When Ta<sub>2</sub>Te<sub>2</sub>O<sub>11</sub> in P2<sub>1</sub>/c, No. 14 is calculated with HSE06, the calculated band gap is 2.8 eV.
When Ca<sub>2</sub>Sn<sub>3</sub>GeP<sub>4</sub> in C2/m, No. 12 is calculated with HSE06, the calculated band gap is 0.0 eV.